Calculated properties

| Compound | Space group | System | experiment | Theory | Result |
|---|---|---|---|---|---|
| LiMg4RhF12 | #109 | (100)-oriented surface | - | r2SCAN | adsorption energy of CO by the try's functional -2.71 eV; length of the adsorbed CO's bond 1.128 Å |
| 3R-TaSe2 | R3m | - | TaSe2 (phase not stated): bulk modulus = 44 GPa | r2SCAN+D4 | bulk modulus 43 GPa |
| Nb3O7F | Cmmm | - | Nb3O7F (orthorhombic, Cmmm): density = 4.37 g/cm³ (calculated from X-ray cell) | r2SCAN+rVV10 | density 5.15 g/cm³; energy above competing phases 13 meV/atom; cohesive energy 6.73 eV/atom |
| MnCo10Al9 | #1 | - | - | r2SCAN | density 6.33 g/cm³; energy above competing phases 72 meV/atom; cohesive energy 4.57 eV/atom; states at Fermi level 0.34 per eV per atom |
| AgS | #194 | - | - | r2SCAN+rVV10 | volume 21.7 Å³ per atom |
| Mg17OsS18 | #123 | - | - | r2SCAN+rVV10 | formation energy -1.55 eV per atom |
| CuAu4 | #166 | (01-15)-oriented surface | - | r2SCAN | work function 5.12 eV |
| Ca3Y2Hf7Al2Te5 | I4/mmm | - | - | PBEsol | density 7.96 g/cm³; energy above competing phases 28 meV/atom; states at Fermi level 0.49 per eV per atom |